{"formula": "BaCdSbF (101)", "sg": "P4/nmm", "case": "Ba-terminated, with CdF beneath", "xc": "r²SCAN+rVV10", "filled surface states above valence top [eV]": 0.14, "tensile surface stress averaged over directions [N/m]": 0.1}
{"formula": "Mg2SnGeN4", "sg": "Pmn21", "case": "one germanium and one tin atom with their lattice sites swapped, charge: 0", "xc": "DFT-r2SCAN", "energy to exchange two nearby atoms [eV]": 0.39}
{"formula": "RhSi3P3", "sg": "P21", "case": "(100) surface, ending in half a plane of Si over Si2P, from the bulk band edges", "xc": "DFT-r2SCAN", "electron affinity [eV]": 4.18}
{"formula": "Ba7Ir6O19", "sg": "C2/m", "xc": "DFT-r2SCAN", "energy above hull [meV/atom]": 1, "cohesive energy [eV/atom]": 5.37, "density [g/cm³]": 8.65, "formation energy with spin-orbit coupling [eV/atom]": -1.919}
{"formula": "K5BiO", "sg": "Immm", "xc": "r²SCAN+rVV10", "computed least direct gap with spin-orbit coupling [eV]": 0.05}
{"formula": "Nb2S9", "sg": "P-1", "case": "interstitial hydrogen atom, in the growth limit that most favours this defect", "xc": "r²SCAN+rVV10 with HSE06 band edges", "formation energy with Fermi level in mid gap [eV]": 0.34}
{"formula": "Li3SmSb2", "sg": "P-3m1", "case": "zirconium substituting for samarium, in the growth limit that most favours this defect", "xc": "r²SCAN with HSE06 band edges", "remark": "further charges may be stable", "formation energy with Fermi level in mid gap [eV]": 0.63}
{"formula": "LiBa2N (001)", "sg": "P42/nmc", "case": "Li-terminated, with Ba beneath", "xc": "r²SCAN+rVV10", "surface energy [J/m²]": 0.42}
{"formula": "zinc-blende InP", "sg": "F-43m", "case": "Cd on In's site next to Si on In's site", "xc": "DFT-HSE06", "binding energy (positive if they attract) (Fermi level at the valence band's top) [eV]": 0.33, "binding energy (positive if they attract) (Fermi level at mid-gap) [eV]": 0.33, "binding energy (positive if they attract) (Fermi level at the conduction band's bottom) [eV]": 0.33, "binding energy (positive if they attract) (between neutral defects) [eV]": 1.68}
{"formula": "Zn3BeO4 (100)", "sg": "Pmn21", "case": "O-terminated, with 2 Zn beneath, from the bulk band edges", "xc": "DFT-r2SCAN", "ionization potential [eV]": 6.14}
{"formula": "FexLa1−xPd3 (x = 0.75)", "sg": "Pm-3m", "case": "random mixed crystal", "xc": "DFT-r2SCAN", "mean nearest neighbour distances (Fe–Pd) [Å]": 2.76, "mean nearest neighbour distances (La–Pd) [Å]": 2.89}
{"formula": "MgHgSn2As4", "sg": "I-4", "case": "O on As's site", "xc": "r²SCAN+rVV10 with HSE06 band edges", "transition level above valence band (+1/0) [eV]": 0.45, "transition level below conduction band (+1/0) [eV]": 0.00}
{"formula": "ZrxV1−xO2 (x = 0.938)", "sg": "P21/c", "case": "random mixed crystal", "xc": "DFT-r2SCAN", "mean sizes of spin moments in atomic spheres (V) [μB]": 0.80}
{"formula": "UAsP", "sg": "P4/nmm", "xc": "DFT-r2SCAN", "net magnetic moment [μB per atom]": 0.00}
{"formula": "Ba2MgAg", "sg": "R3m", "xc": "r²SCAN+rVV10", "exfoliation energy [meV/Å²]": 31.4, "exfoliation energy [meV/atom]": 161, "layer states at Fermi level [per eV per atom]": 0.85, "layer work function [eV]": 2.57, "layer thickness between outermost nuclei [Å]": 4.47}
{"formula": "CaAl12O19 (10-10)", "sg": "P63mc", "case": "terminated by Ca (out of CaAl6O2), with O, half a plane of O, Al6O2 (out of CaAl6O2) and 2 O beneath, from the bulk band edges", "xc": "DFT-r2SCAN", "ionization potential [eV]": 6.44}